Calculated properties

According to OFR2, a neutral Mo-on-Re antisite (next to 6 S) in MoReS3Se in Cm (24-atom cell, from the pure elements) (remark: doubtful: it includes the strain energy of another functional's geometry) has a defect formation energy of -1.83 eV. According to PBEsol, MoNi2 in P6/mmm has a volume of 11.9 Å³/atom. According to MACE-MPA-0 (machine-learned potential), the (001) facet of Sr₂Ga₃ in Cmcm (6.5 Å thick) has a surface energy of 0.71 J/m2. At the PET-OMat-S (machine-learned potential) level, the (100) facet of BaAl₂Sn₂ in I4/mmm (9.3 Å thick) shows a surface energy of 0.46 J/m2. At the r²SCAN level, Y₄GaAsS₂ in P2/m shows a lattice constant a of 7.048 Å, a lattice constant b of 3.968 Å and a lattice constant c of 7.049 Å. According to PBEsol, the (10-10) facet of Hf₆ZrTi₂ in P6/mmm (4.2 Å thick) has a work function of 3.61 eV. According to r²SCAN, the (110) facet of ScNi₂Ga in Fm-3m (6.3 Å thick) has a mean distance to the nearest neighbour of 2.491 Å, a distance between the film's outermost nuclei of 4.514 Å and a shortest distance between two atoms of 2.407 Å. At the HSE06 level, ScSbTe3 in Pnma shows a calculated band gap of 1.17 eV. According to vdW-DF3-opt2, β-cristobalite SiO₂ in I-42d has a shear modulus (Hill average) of 29.27 GPa, a Young's modulus (Hill average) of 64.08 GPa, an elastic constant C11 of 79.45 GPa, an elastic constant C12 of -31.50 GPa, an elastic constant C13 of 19.67 GPa and an elastic constant C33 of 86.02 GPa. As measured, SiO2 (amorphous) has a Young's modulus of 73 GPa (bulk). As measured, SiO2 (amorphous, vitreous) has a shear modulus of 31 GPa (298 K). According to PBEsol, a neutral selenium antisite on the tin site (Se(Sn)) in SnPt₂S₄Se₂ in P3m1 (36 atoms per supercell, pure elements as reference) (remark: doubtful: it includes the strain energy of another functional's geometry) has a defect formation energy of 1.61 eV. According to r²SCAN, the (110) facet of Cd₂OTe in I-42d (6.1 Å thick) has an electron affinity of 4.24 eV. According to GAM, TiMo2NbS8 in Imm2 has a density of states within about 0.4 eV of the Fermi level of 0.240 states/eV per atom, a spin polarisation near the Fermi level of 38.56 % and a largest spin moment on one atom of 0.426 μB. According to LDA, the (001) facet of Ca₂Ni in Cmcm (6.0 Å thick) (remark: doubtful: it includes the strain energy of another functional's geometry) has a surface energy of 0.70 J/m2. At the HISS level, VFeSb in P6₃/mmc (remark: doubtful) shows a net moment of 1.31 μB/atom. At the PBEsol level, the (100) facet of SrSnS₂F in P4/nmm (3.9 Å thick) shows a density of states within about 0.2 eV of the Fermi level of 0.700 states/eV per atom. At the optB88-vdW level, the (10-10) facet of Ca₃PdIn₃Ge₂ in P-62m (18.9 Å thick) shows a work function of 3.26 eV.